bare Mo(110) slab, O atom (bonded to C, and to 3 Mo of the surface) of intact adsorbed acetone, areal coverage of 0.89 per square nanometer by r2SCAN on r2SCAN+rVV10 geometries → O Bader charge (ground state) -1.15 e, Q_Bader of O (final state, incl. core-hole charge) -0.76 e, number of electrons gained by the adsorbate on core-hole formation from Bader analysis, which overestimates the charge transfer 0.64
monoclinic zirconium oxide, vacancy–Ga defect pair (Va_O–Ga_Zr), charge -1, on the O site with 3 Zr at 2.05 to 2.16 Å, atom: O with 1 Ga at 2.08 Å and 3 Zr at 2.20 to 2.27 Å, 2.1 Å from the defect by DFT (r2SCAN) → net Bader charge on O in the ground state -1.34 e, change in O Bader charge relative to the perfect crystal 0.02 e
α-quartz silicon(IV) oxide, O–Ge defect pair (O_i–Ge_Si), q = 0 by DFT (r2SCAN) → net Bader charge of one oxygen atom located 3.9 Å from the centre of the defect -1.63 e
bare Cu(111) slab, O atom (bonded to H and C, and to Cu of the surface) of intact adsorbed EtOH, areal coverage of 1.14 per square nanometer by r2SCAN on r2SCAN+rVV10 geometries → O Bader charge (ground state) -1.20 e, Q_Bader of O (final state, incl. core-hole charge) -0.82 e, number of electrons gained by the adsorbate on core-hole formation from Bader analysis, which overestimates the charge transfer 0.40
Ru(0001) surface with a 1/4 ML p(2×2) oxygen adlayer in hcp hollow sites, O atom (bonded to S) of intact adsorbed MeSO3H, areal coverage of 0.99 per square nanometer by r2SCAN on r2SCAN+rVV10 geometries (remark: at best metastable, as a reacted form is lower) → O Bader charge (ground state) -1.30 e, Q_Bader of O (final state, incl. core-hole charge) -0.74 e, number of electrons gained by the adsorbate on core-hole formation from Bader analysis, which overestimates the charge transfer 0.29
corundum (aluminium oxide), Al-site Cu (Cu_Al), q = -2 by DFT (r2SCAN) → average Bader charge of 3 O atoms 1.9 Å from the defect center -1.61 e, average Bader charge of 3 O atoms 2.5 Å from the defect center -1.66 e, average Bader charge of 3 Al atoms 2.9 Å from the defect center 2.52 e, average Bader charge of 3 O atoms 3.0 Å from the defect center -1.69 e, average Bader charge of 4 Al atoms 3.0 Å from the defect center 2.52 e, net Bader charge of one oxygen atom located 4.2 Å from the centre of the defect -1.68 e
amorphous HfO2 capacitor with TiN(001) electrodes and 5.2 excess O atoms per nm², O atom (bonded to 1 Al at 1.90 Å, 1 Ti at 1.92 Å and 1 Hf at 2.09 Å; bonded to the added Al; 1.5 Å into the amorphous HfO2 from the electrode's outer plane) at Al on N's site (0.7 Å outside the electrode's outer plane) in a stack by DFT (r2SCAN) (remark: one small model of the interface; the stack has a lower, rebuilt form; includes a wider rearrangement of the stack; atoms move off their sites) → O Bader charge (ground state) -1.44 e, change in the atom's electron count on creating its core hole, for bands within about 1 eV of the Fermi level -0.02
AlAs (aluminium arsenide) [F-43m, No. 216], O_As at the ISF on the (111) plane, q = +1 by DFT (r2SCAN) → Bader charge of O at the site nearest the fault plane -1.78 e, distance between oxygen and its closest atom, for O on the site nearest the fault plane 1.929 Å, Bader charge on O in the bulk-like region far from the fault -1.78 e, O nearest-neighbour distance far from the fault plane 1.933 Å